1. ordered Ba0.5Sr0.5S (space group R-3m): HSE06 ΔE_f -2.31 eV per atom
2. SnS2 (space group P63/mmc): r2SCAN+rVV10 ΔE_f -0.49 eV per atom [measured: SnS2 (P-3m1): formation enthalpy -154 kJ/mol (298 K)]
3. lithium mercury indium telluride LiHg2InTe4 (space group I-42m): r2SCAN+rVV10 ΔE_f -0.45 eV per atom
4. Ag1 Hg2 I1 Te2 (space group Cm): r2SCAN ΔE_f -0.23 eV per atom